Task: estimate the result of a mean-field microkinetic model on r2SCAN+rVV10//rev-vdW-DF2 (worse than guessing on published processes) for thermal ALD of Cu on Cu(111) from [Cu(Me-amd)]2, then O2, then NH3 (doses: 10 Pa for 2 s then 100 Pa for 10 s then 100 Pa for 10 s, with 5 s purges, Me-amd: N,N'-dimethylacetamidinate) (remark: this model missed its lab check; the precursor already loosens a ligand as it lands; the model has no sink for the precursor's carbon, so any that stays limits growth; saturation is unsure, as dense layers rebuild the surface; no growth of Cu, with solid CuO favoured; that may be false, as this functional puts deposition too far uphill).
Answer: net Cu deposition per ALD cycle at 100 °C 0.00 atoms/nm²